Calculated properties

At the DFT (r2SCAN) level, Co3RhAl4 (P4/mmm) shows a resistivity times mean free path along worst axis of 37.6 ×10⁻¹⁶ Ω m² and a spin polarisation of current of 11 %. At the DFT (r2SCAN) level, NbMo₅ (C2/m, No. 12) shows a resistivity times mean free path along worst axis of 7.61 ×10⁻¹⁶ Ω m². According to DFT (r2SCAN), Y₆Ir₅Cu (Immm, No. 71) has a resistivity times mean free path along worst axis of 21.8 ×10⁻¹⁶ Ω m². According to r²SCAN+rVV10, NbSiTe (P4/nmm, No. 129) has a resistivity times mean free path along worst axis of 80.8 ×10⁻¹⁶ Ω m².